First-principles data

When SrAu2Zn2In (P-3m1) is calculated with r2SCAN, the mean Bader effective charge Q_B of Sr is 1.45 e, the mean Bader effective charge Q_B of Au is -1.14 e, the mean Bader effective charge Q_B of Zn is 0.16 e and the mean Bader effective charge Q_B of In is 0.52 e.